DFT results

- Hf₃RhCo₂Al₃ (P6̄2m): SevenNet-0 (machine-learned potential) elastic constant C44 44.63 GPa, Poisson's ratio (Hill average) 0.394, longitudinal speed of sound in a polycrystal 4.350 km/s, transverse speed of sound in a polycrystal 1.819 km/s, elastic Debye temperature 242.7 K
- Ag₆ZnSn₂ (Immm): HSE06 density of states within about 0.4 eV of the Fermi level 0.288 states/eV per atom
- L1₂-ordered Pd₃Ag, (111) facet, 11.3 Å film: BEEF-vdW (remark: doubtful) density of states within about 0.2 eV of the Fermi level 1.201 states/eV per atom
- Ag2AuVS4 (I-42m): PBEsol density of states within about 0.2 eV of the Fermi level 0.192 states/eV per atom, shear modulus (Hill average) 8.60 GPa, Young's modulus (Hill average) 24.85 GPa, elastic constant C11 89.97 GPa, elastic constant C12 71.48 GPa, elastic constant C13 68.90 GPa
- cadmium germanium phosphide chalcopyrite, Fe substitutional on Ge (FeGe), 1 in 8: r²SCAN lattice constant a 5.735 Å, lattice constant c 10.75 Å, mean distance from the doped site to its 4 nearest neighbours 2.156 Å, change in volume per atom -1.575 %
- ScFeGe (I4/mmm), Zn substitutional on Ge (ZnGe), 1 in 10: r²SCAN (remark: doubtful: it relaxed to a cell whose proportions differ from the given one's by over 8%) substitution energy 1.5 eV
- ScNb₂Si₂ (P4/mbm): r²SCAN density of states within about 0.4 eV of the Fermi level 0.458 states/eV per atom
- Sc4InGaN2 (P-6m2), Se substituting for N, 1 in 8: PBEsol substitution energy 2.4 eV
- GaAl₅PAs₅ (R3), neutral Al on the As site (AlAs) (site 2 of 3), 24-atom cell, from the pure elements: r²SCAN formation energy 3.8 eV
- silver antimony sulfide (P4mm), (100) facet, 5.5 Å film: HSE06 (remark: doubtful: it includes the strain energy of another functional's geometry) surface energy 0.0 J/m2
- chalcopyrite copper gallium telluride, Li substitutional on Cu (LiCu), 1 in 8: r2SCANh computed widest gap near the Fermi level 1.445 eV, computed gap between filled and empty levels 1.445 eV; vs expt.: undoped CuGaTe2 (chalcopyrite, I-42d): band gap = 1.2 eV (300 K)
- Ta4WSe10 (Cm): r2SCAN+D3(BJ) formation energy -0.9 eV/atom
- TiNbAl (P6₃/mmc): SCAN+rVV10 density of states within about 0.2 eV of the Fermi level 0.420 states/eV per atom
- YBiO₄ (C2/c), (010) facet, 5.5 Å film: PBEsol ionization energy 6.9 eV
- TiTa₂WN₄ (P3m1): r2SCAN+D3(BJ)-ATM+SOC density of states within about 0.4 eV of the Fermi level 0.237 states/eV per atom
- Sr₃Lu₄O₉ (R3), Ti substitutional on Lu (TiLu) (site 3 of 4), 1 in 8: HSE06 lattice constant a 5.832 Å, lattice constant c 24.58 Å, mean distance from the doped site to its 6 nearest neighbours 2.108 Å, change in volume per atom -2.080 %
- Sb6S4Te5, neutral Sb vacancy (site 5 of 6) in a sheet, 30-atom cell, from the pure elements: PBEsol formation energy 1.6 eV
- Ta₂Fe₆B (Fm3̄m), neutral Ta on the Fe site (TaFe), 36-atom cell: PBEsol (remark: doubtful) net spin moment of the cell 0.000 μB
- TaIrCo₄ (F4̄3m), neutral missing Ir atom (VIr), 24-atom cell: r²SCAN mean outward shift of the defect site's first shell of neighbours 0.002 Å, largest shift of a host atom 0.040 Å
- Mg₂Ir₃Zn₆ (C2/m): r²SCAN density of states within about 0.4 eV of the Fermi level 0.372 states/eV per atom
- CsRbKCdF₅ (Imm2): r²SCAN shear modulus (Hill average) 15.71 GPa, Young's modulus (Hill average) 41.43 GPa, energy of mixing from CsK2CdF5 and CsRb2CdF5 in the Immm structure 3.098 meV/atom, Poisson's ratio (Hill average) 0.319, longitudinal speed of sound in a polycrystal 3.734 km/s, transverse speed of sound in a polycrystal 1.926 km/s
- TlCuHfS₃ (Cmcm): vdW-DF3-opt2 (remark: doubtful: it includes the strain energy of another functional's geometry) formation energy -1.1 eV/atom
- Ti3Ir2Pt (P4/mmm): HSE06 density of states within about 0.2 eV of the Fermi level 0.647 states/eV per atom
- FeCo₃Ga₂ (P4/mmm), (110) facet, 8.0 Å film: PBEsol mean distance to the nearest neighbour 2.391 Å, distance between the film's outermost nuclei 6.449 Å, shortest distance between two atoms 2.337 Å